DFT-r2SCAN run on (100) orthorhombic LuFeO3 surface, film thickness 8.3 Å finished: net magnetic moment μ = 1.00 Bohr magnetons per atom
DFT-r2SCAN run on (10-10) trigonal Ag2 Cr2 Se6 Ti1 surface (space group P-31m), film thickness 5.4 Å finished: net magnetic moment μ = 0.36 Bohr magnetons per atom
HSE03 run on orthorhombic Co1 Fe4 Mn2 Ni2 Pd3 (space group Pmm2) finished: net magnetic moment μ = 2.08 Bohr magnetons per atom
HISS run on scheelite-type UGeO4 finished: net magnetic moment μ = 0.33 Bohr magnetons per atom
DFT (LDA) run on monoclinic Al1 Co1 Ga1 In1 Ir2 Ti3 (space group Pm) finished: net magnetic moment μ = 0.02 Bohr magnetons per atom
DFT-r2SCAN run on (100) tetragonal Co2 Mo1 Ni1 surface (space group I-4m2), film thickness 3.5 Å finished: net magnetic moment μ = 0.85 Bohr magnetons per atom
GAM run on monoclinic S4 Te2 V1 Zr2 (space group Cm), two-dimensional (2D) nanosheet, number of layers: 2 finished: net magnetic moment μ = 0.17 Bohr magnetons per atom
DFT (LDA) run on HfMn5O6 (space group P-6) (remark: not the ground state) finished: net magnetic moment μ = 1.74 Bohr magnetons per atom
DFT-PBEsol run on rhombohedral Fe8 Sn1 Ta3 (space group R3m) finished: net magnetic moment μ = 0.98 Bohr magnetons per atom
vdW-DF2 run on orthorhombic Pd2 Pt6 Ru1 (space group Immm) (remark: doubtful) finished: net magnetic moment μ = 0.52 Bohr magnetons per atom
DFT-HSE06 run on tetragonal Co1 Fe1 Ni8 (space group P4/m) finished: net magnetic moment μ = 1.19 Bohr magnetons per atom
DFT-PBEsol run on (101) tetragonal Co3 Fe5 Pd2 surface (space group P4/mmm), film thickness 5.4 Å finished: net magnetic moment μ = 2.06 Bohr magnetons per atom
DFT-r2SCAN run on (10-10) trigonal Co2 Fe2 Ni1 Pt1 surface (space group P-3m1), film thickness 14.0 Å finished: net magnetic moment μ = 1.79 Bohr magnetons per atom
DFT-PBEsol run on (001) orthorhombic samarium sesquisulfide surface (space group Pnma), film thickness 7.5 Å finished: net magnetic moment μ = 2.00 Bohr magnetons per atom
LDA+U run on WTi2O6, (10-10) film, about 13 Å thick (on the ordered crystal's own axes), with V for the outermost Ti finished: net magnetic moment μ = 0.20 Bohr magnetons per atom
DFT-r2SCAN run on (001) monoclinic Eu5 Pd2 surface (space group C2/c), film thickness 7.6 Å finished: net magnetic moment μ = 5.25 Bohr magnetons per atom
DFT-r2SCAN run on orthorhombic Ba3 Ni2 O8 Sr1 (space group Amm2) finished: net magnetic moment μ = 0.09 Bohr magnetons per atom
SOGGA run on CeHg (space group Pm-3m) finished: net magnetic moment μ = 0.62 Bohr magnetons per atom
DFT-PBEsol run on cubic As1 Mn2 Ni1 (space group F-43m) finished: net magnetic moment μ = 1.07 Bohr magnetons per atom
DFT-r2SCAN run on (10-10) hexagonal Mn3 Sn1 surface (space group P63/mmc), film thickness 9.3 Å finished: net magnetic moment μ = 2.93 Bohr magnetons per atom
DFT (LDA) run on Ge1 Mn5, film with its surfaces parallel to the (100) planes, roughly 7 Å in thickness, outermost Mn sites occupied by Fe (remark: doubtful) finished: net magnetic moment μ = 1.07 Bohr magnetons per atom
DFT-r2SCAN run on Ce1 Sb1 Te1, film with its surfaces parallel to the (001) planes, roughly 9 Å in thickness, outermost Te sites occupied by S finished: net magnetic moment μ = 0.33 Bohr magnetons per atom
DFT-HSE06 run on (110) CaIrO3-type NaCoF3 surface, film thickness 8.5 Å finished: net magnetic moment μ = 0.60 Bohr magnetons per atom
DFT-r2SCAN run on (110) tetragonal Co5 Hf4 Zr1 surface (space group P4/mmm), film thickness 4.4 Å (remark: doubtful) finished: net magnetic moment μ = 0.07 Bohr magnetons per atom